- ordered Cd₀.₈Zn₀.₂Se [#119], -0.8% uniaxial strain along [001]: mBJ hole effective mass (harmonic mean over directions) 0.425 m_e
- Al₃P₂As [#156], +0.75% uniaxial strain along [0001]: PBE0 calculated electronic band gap 2.74 eV
- Ta3VSe10 [Amm2]: SCAN calculated electronic band gap 0.43 eV
- PbSnSeTe [#160], at 2 GPa: HSE06@PBE (remark: doubtful: the step to a band edge, which was taken from another method's bands, may not hold here) calculated electronic band gap 0.00 eV
- ordered MgGe₀.₅Si₀.₅O₃ [#146]: PBE cell volume per atom 9.6 Å³/atom
- LiSbSe2 [R-3m]: r2SCAN+D3(BJ) E_f -0.73 eV atom⁻¹
- ordered Si₀.₅Ge₀.₅ [#166]: PBEsol cell volume per atom 21.5 Å³/atom
- germanium(II) sulfide (GeS), 2D slab, +1% biaxial strain in its plane: HSE06@PBE CBM depth below vacuum 3.07 eV